optB88-vdW predicts that TiTaRuCu [F-43m] (-2.4% biaxial strain in the (001) plane) has a density of states within about 0.2 eV of the Fermi energy of 0.842 states/eV per atom and an average v_F of 2.419 10⁵ m/s.